Calculated properties

When orthorhombic Ge$_{2}$V$_{3}$O$_{8}$ [Cmce] is calculated with DFT-HSE06, the V/N is 10.8 Å³/atom.
When Ti4ZnGa5 [P4/m] is calculated with DFT-r2SCAN, the shear modulus G is 79 GPa and the tensile modulus is 194 GPa.